Computed values

1. BiSb3Se4Te2 [Pm]: vdW-DF3-opt1 calculated VBM–CBM gap 0.2 eV
2. K2SrSnTe4 [I-42m], -0.75% uniaxial strain along [100]: SevenNet-0+D3(BJ) (machine-learned potential) strain energy E_s 0.157 meV/atom, σ_uniaxial (tensile > 0) -0.198 GPa